Computed values

SCAN+rVV10 predicts that a (110) film of LaSc2Al3 (about 12 Å thick (on the ordered crystal's own axes)) has an electronic DOS in a window of about ±0.2 eV centered on the Fermi energy of 0.509 states/eV per atom. DFT (LDA) predicts that a (110) film of ZrNi$_2$Ga (thickness: approx. 8 Å) has an electronic DOS in a window of about ±0.2 eV centered on the Fermi energy of 0.616 states/eV per atom. DFT (r2SCAN) predicts that CeCoGe (P4/nmm, tetragonal) has an electronic DOS in a window of about ±0.2 eV centered on the Fermi energy of 1.325 states/eV per atom, a spin polarisation of the electronic states near the Fermi level of 64.84 % and a maximum local spin moment of 0.747 Bohr magnetons. mBEEF gives MgRuGa (Amm2, orthorhombic) an electronic DOS in a window of about ±0.2 eV centered on the Fermi energy of 0.340 states/eV per atom. DFT (LDA) gives Ti2W3 (R-3m) an electronic DOS in a window of about ±0.2 eV centered on the Fermi energy of 1.148 states/eV per atom. DFT-PBEsol gives a (10$\bar{1}$0)-oriented surface of TaReSi (P$\bar{6}$2m, hexagonal) (5.9 Å thick film) an electronic DOS in a window of about ±0.2 eV centered on the Fermi energy of 0.878 states/eV per atom. DFT-PBEsol gives a (11$\bar{2}$0)-oriented surface of Hf$_4$SbAsP$_2$ (P$\bar{6}$m2, hexagonal) (3.7 Å thick film) an electronic DOS in a window of about ±0.2 eV centered on the Fermi energy of 0.532 states/eV per atom. DFT (LDA) predicts that VRh$_2$Ga (P4/mmm, tetragonal) has an electronic DOS in a window of about ±0.2 eV centered on the Fermi energy of 0.671 states/eV per atom and a ⟨v$_F$⟩ of 4.473 10⁵ m/s. DFT (LDA) predicts that a (10$\bar{1}$0)-oriented surface of Ca$_3$ZnAl$_3$Sn$_2$ (P$\bar{6}$2m, hexagonal) (18.8 Å thick film) has an electronic DOS in a window of about ±0.2 eV centered on the Fermi energy of 0.428 states/eV per atom. hybrid DFT (HSE06) predicts that a (111) film of VRu3 (about 9 Å thick, with Ni for the outermost Ru) has an electronic DOS in a window of about ±0.2 eV centered on the Fermi energy of 0.639 states/eV per atom. DFT-PBEsol predicts that the (001) surface of CoNi (Pnma) (9.9 Å film) (remark: doubtful) has an electronic DOS in a window of about ±0.2 eV centered on the Fermi energy of 1.151 states/eV per atom and a spin polarisation of the electronic states near the Fermi level of -82.11 %. DFT (r2SCAN) predicts that NiCuIn4 (P4/mmm) has an electronic DOS in a window of about ±0.2 eV centered on the Fermi energy of 0.340 states/eV per atom.